Simulation summary

Formula & Space group & Theory & Calculated band gap [eV] \\
\hline
BaSc$_2$O$_4$ & C2/c & HSE06 hybrid DFT & 5.60 \\
Ca8Ti7SiO24 & P-1 & B3LYP & 4.15 \\
Sb$_2$B$_3$N$_3$Te$_2$Br$_2$ & P321 & HSE06 hybrid DFT & 1.15 \\
ZrMo$_2$N$_4$ & C2/c & r2SCAN meta-GGA & 0.00 \\